Calculated properties

* hexagonal ErCo4B in P6/mmm: r2SCAN meta-GGA ρλ along the worst axis 16.9 ×10⁻¹⁶ Ω m², current spin polarization 45 %
* orthorhombic Lu2AlSi2 in Immm: r2SCAN meta-GGA EFG V_zz (Lu) -3.88 ×10²¹ V/m², asymmetry parameter η of the Lu EFG tensor 0.19, Lu quadrupolar coupling magnitude 328 MHz, Lu NQR frequency ν_NQR (highest line) 69.9 MHz, EFG V_zz (Al) -1.60 ×10²¹ V/m², asymmetry parameter η of the Al EFG tensor 0.59
* trigonal lithium calcium orthophosphate in P31c: r2SCAN meta-GGA in-plane (ab) electron effective mass 0.63 m_0, electron effective mass along the c axis 0.58 m_0
* tetragonal InGe2TaO8 in I-4m2: r2SCAN meta-GGA stiffness matrix element C11 381 GPa, stiffness matrix element C12 95.9 GPa, stiffness matrix element C13 152 GPa, stiffness matrix element C33 463 GPa, stiffness matrix element C44 81.1 GPa, stiffness matrix element C66 43.1 GPa
* triclinic Li5VO4 in P-1: r2SCAN+U electron effective mass m_n* (density of states) 13 m_0, electron effective density of states (Nc) at 300 K 1.2e+21 cm⁻³, CB1–CB2 separation within the CBM spin channel 1.14 eV, valence band DOS mass 28 m_0, VB effective density of states at 300 K 3.6e+21 cm⁻³, energy separation to the next valence band of the same spin 0.17 eV
* NaCl-type lithium iodide: r2SCAN+rVV10 rigidity modulus 15.2 GPa, E 37.3 GPa, Poisson's ratio σ 0.23, ρ 4.19 g/cm3, bulk modulus (K) 22.7 GPa, universal elastic anisotropy index 0.03; vs expt.: shear modulus = 10.89 GPa (rock salt, single crystal, 295 K, Hill average of single-crystal constants, ultrasonic pulse), Young's modulus = 27.45 GPa (NaCl structure, polycrystal, 298 K, Voigt-Reuss-Hill average of single-crystal constants, from single-crystal elastic constants), Poisson's ratio = 0.262 (NaCl structure, polycrystal, 298 K, Voigt-Reuss-Hill average of single-crystal constants, from single-crystal elastic constants), density = 4.061 g/cm³ (single crystal, 298 K), bulk modulus = 18.83 GPa (rock salt, single crystal, from stiffness constants)
* CaRhIn in P-62m: r2SCAN meta-GGA closest Rh–In contact distance 2.75 angstrom, closest Ca–Rh contact distance 2.98 angstrom
* CsCo2PuCl8 in R32: r2SCAN+U mean Bader basin volume V_Bader of Cs 39.8 Å^3, mean Bader basin volume V_Bader of Co 13.0 Å^3, mean Bader basin volume V_Bader of Pu 22.3 Å^3, mean Bader basin volume V_Bader of Cl 33.3 Å^3
* monoclinic CuAmCl6 in C2/m: r2SCAN+rVV10 E_f -1.46 eV atom⁻¹
* orthorhombic Ta5Nb2V in Pbam: r2SCAN meta-GGA closest Ta–V contact distance 2.79 angstrom, closest Nb–V contact distance 2.83 angstrom, closest Ta–Nb contact distance 2.83 angstrom
* triclinic Ca3C3S in P1: r2SCAN meta-GGA stiffness matrix element C45 -3.1 GPa, stiffness matrix element C46 -7.6 GPa, stiffness matrix element C56 5.0 GPa
* cubic ZrFe4Sn in F-43m: r2SCAN meta-GGA mean Bader basin volume V_Bader of Zr 14.2 Å^3, mean Bader basin volume V_Bader of Fe 13.7 Å^3, mean Bader basin volume V_Bader of Sn 20.9 Å^3
* Pd3SbO8 in R-3m: r2SCAN meta-GGA ρ 5.80 g/cm3
* TiFe4Ga in F-43m: r2SCAN meta-GGA nearest-neighbour spacing d(Fe–Fe) 2.37 angstrom, closest Fe–Ga contact distance 2.79 angstrom, closest Ti–Fe contact distance 2.80 angstrom
* tetragonal Mn2Pd8S in P4/mmm: r2SCAN meta-GGA mean Bader basin volume V_Bader of Mn 10.9 Å^3, mean Bader basin volume V_Bader of Pd 16.2 Å^3, mean Bader basin volume V_Bader of S 13.7 Å^3
* orthorhombic manganese(II) orthosilicate in Pnma: r2SCAN+U stiffness matrix element C44 53.1 GPa, stiffness matrix element C55 55.3 GPa, stiffness matrix element C66 43.0 GPa
* Sc4TiIn5 in P4/mmm: r2SCAN meta-GGA E_f -0.49 eV atom⁻¹
* Hf2ZrIrAu2Al3 in Amm2: r2SCAN meta-GGA optical absorption per unit volume of a small spherical particle in water between 400 and 700 nm 14 μm²/μm³, optical absorption per unit volume of a small spherical particle in water between 700 and 1350 nm 5.2 μm²/μm³
* monoclinic KNaCe2Se4 in P2/m: r2SCAN+rVV10 electron mass parallel to the b-axis 12 m_0, m_e* (4° from [100]) 41 m_0
* monoclinic CuMg2WO6 in P2_1/c: r2SCAN meta-GGA average volume per atom 10.6 Å³/atom
* triclinic C18H16O6 in P-1: r2SCAN+rVV10 mean Bader basin volume V_Bader of C 8.8 Å^3, mean Bader basin volume V_Bader of H 6.1 Å^3, mean Bader basin volume V_Bader of O 14.5 Å^3
* Rb2LiAsO4 in Cmc21: r2SCAN shifted to the HSE06 gap absorption threshold for vertical transitions at α = 1 μm⁻¹ 6.39 eV, theoretical offset of the absorption onset above the band gap 0.71 eV, absorption threshold for vertical transitions at α = 10 μm⁻¹ 6.90 eV, 589 nm absorption coefficient due to k-conserving transitions 0.00 per μm, limiting efficiency of a 0.5-micrometre-thick solar cell based on the direct absorption spectrum 0.0 %
* hexagonal HoMgIn in P-62m: r2SCAN meta-GGA E_f -0.50 eV atom⁻¹
* monoclinic Ag2Sn in C2/m: r2SCAN meta-GGA Ag 4d partial density of states at the Fermi level per eV per Ag atom 0.051, Sn 5s partial density of states at the Fermi level per eV per Sn atom 0.076, Sn 5p partial density of states at the Fermi level per eV per Sn atom 0.49